DFT results

Within r2SCAN meta-GGA, a free-standing 2D crystal of Ga2InTeSe2 (+3% in-plane uniaxial strain perpendicular to the shortest lattice vector, other dimensions fixed) (remark: doubtful) is found to have an electron affinity (EA) of 4.07 eV.
Within GGA-PBEsol, a free-standing 2D crystal of zirconium nitride iodide (ZrNI) is found to have an electron affinity (EA) of 4.01 eV.
A free-standing 2D crystal of BiInSnTe4 was studied in HSE06 hybrid DFT (remark: doubtful), where its electron affinity (EA) equals 4.80 eV.
A free-standing 2D crystal of ordered SnSe0.5Te0.5 (isotropic in-plane strain of -2.4%) was studied in r2SCAN meta-GGA, where its electron affinity (EA) equals 3.49 eV.
A free-standing 2D crystal of cupric chloride (CuCl2) (+2.4% in-plane uniaxial strain perpendicular to the shortest lattice vector, other dimensions fixed) was studied in HSE03 (remark: doubtful: this k-mesh is coarse for a metal), where its electron affinity (EA) equals 5.59 eV.
A free-standing 2D crystal of tin monoselenide (SnSe) (isotropic in-plane strain of +1.5%) was studied in WC, where its electron affinity (EA) equals 3.60 eV.
A free-standing 2D crystal of InSbSnTe4 was studied in DFT-LDA (remark: doubtful), where its electron affinity (EA) equals 4.68 eV.
Within r2SCAN meta-GGA, a free-standing 2D crystal of chromium(III) oxychloride (CrOCl) (in-plane uniaxial ε = +1%, ⊥ shortest lattice translation) is found to have an electron affinity (EA) of 5.02 eV.
Within r2SCAN meta-GGA, a sheet of Pb2SeTe (remark: doubtful) is found to have an electron affinity (EA) of 3.24 eV.
A free-standing 2D crystal of Mo2WS6 (isotropic in-plane strain of +1.5%) was studied in HISS, where its electron affinity (EA) equals 4.63 eV.
A free-standing 2D crystal of lead(II) iodide (PbI2) was studied in GGA-PBEsol, where its electron affinity (EA) equals 3.87 eV.
A free-standing 2D crystal of ordered InBr0.5I0.5 was studied in GGA-PBEsol (remark: doubtful), where its electron affinity (EA) equals 5.09 eV.
Within r2SCAN meta-GGA, a free-standing 2D crystal of ordered PbS0.5Se0.5 (remark: doubtful) is found to have an electron affinity (EA) of 2.70 eV.
A sheet of In3GaTe4 (-0.75% uniaxial strain along a shortest lattice vector) was studied in GGA-PBEsol (remark: doubtful), where its electron affinity (EA) equals 4.00 eV.
A sheet of NbSe2Cl2 (+2% uniaxial strain in its plane, at right angles to a shortest lattice vector) was studied in DFT-LDA, where its electron affinity (EA) equals 4.39 eV.
A sheet of WSeTe was studied in DFT-LDA (remark: doubtful), where its electron affinity (EA) equals 3.57 eV.
Within GGA-PBEsol, a free-standing 2D crystal of NpTeO5 is found to have an electron affinity (EA) of 5.53 eV.
Within GGA-PBEsol, a free-standing 2D crystal of C3NH5Cl is found to have an electron affinity (EA) of 2.53 eV.
Within r2SCAN meta-GGA, a sheet of NbReSe4 is found to have an electron affinity (EA) of 4.32 eV.
Within revTPSS, a sheet of InTe is found to have an electron affinity (EA) of 3.77 eV.
A free-standing 2D crystal of Ga2Si2P3Br3 was studied in HSE06 hybrid DFT (remark: doubtful), where its electron affinity (EA) equals 3.54 eV.
Within r2SCAN meta-GGA, a free-standing 2D crystal of ordered HfSe0.75Te1.25 is found to have an electron affinity (EA) of 4.74 eV.
A free-standing 2D crystal of GST124 (GeSb2Te4) (uniaxially strained by -1% along a shortest lattice vector) was studied in r2SCAN meta-GGA (remark: doubtful), where its electron affinity (EA) equals 4.61 eV.
Within r2SCAN+rVV10, a free-standing 2D crystal of PtSeTe is found to have an electron affinity (EA) of 4.94 eV.
A free-standing 2D crystal of HfSSe was studied in r2SCAN meta-GGA (remark: doubtful), where its electron affinity (EA) equals 5.57 eV.
A sheet of As5P (+0.75% biaxial strain in its plane) was studied in GGA-PBEsol (remark: doubtful), where its electron affinity (EA) equals 3.83 eV.
Within HSE12s, a free-standing 2D crystal of ordered GeSe0.5Te0.5 (remark: doubtful) is found to have an electron affinity (EA) of 3.41 eV.
Within HSE06@PBE, a free-standing 2D crystal of aluminum monoselenide (AlSe) is found to have an electron affinity (EA) of 3.56 eV.
A free-standing 2D crystal of tin(II) sulfide (SnS) (keeping the SnSe lattice) was studied in GGA-PBEsol, where its electron affinity (EA) equals 3.52 eV.
Within r2SCAN meta-GGA, a free-standing 2D crystal of silver(I) fluoride (AgF) is found to have an electron affinity (EA) of 5.36 eV.
A free-standing 2D crystal of SnZrSSe3 (in-plane uniaxial ε = +1%, ⊥ shortest lattice translation) was studied in r2SCAN meta-GGA, where its electron affinity (EA) equals 5.93 eV.
A sheet of Hg6TeS3Se2 (+2.4% biaxial strain in its plane) was studied in DFT-LDA (remark: doubtful), where its electron affinity (EA) equals 5.30 eV.